Calculations on Ba2Pd12Si7 (P-6) with r²SCAN yield a DOS at the Fermi level of 0.41 per eV per atom.
Calculations on Y3Ag3TeS8 (R-3m) with r²SCAN yield a ratio of bulk to shear moduli (K/G) of 3.48, a longitudinal sound velocity of 4.18 km/s, a shear-wave speed c<sub>s</sub> of 1.91 km/s, a mean sound speed of 2.15 km/s, a Debye temperature θ<sub>D</sub> of 226 K and a minimum lattice thermal conductivity of 0.55 W/m·K.
Calculations on Lu<sub>2</sub>Mo<sub>4</sub>O<sub>15</sub> (P2<sub>1</sub>/c) with r²SCAN yield a single-crystal elastic constant C11 of 86.1 GPa, a single-crystal elastic constant C12 of 31.8 GPa, a single-crystal elastic constant C13 of 23.4 GPa, a single-crystal elastic constant C22 of 116 GPa, a single-crystal elastic constant C23 of 48.2 GPa and a single-crystal elastic constant C33 of 76.0 GPa.
Calculations on RhPt<sub>3</sub>Sn (Cmcm) with r²SCAN yield a ρ × λ (worst axis) of 26.0 ×10⁻¹⁶ Ω m² and a current spin polarization of 8 %.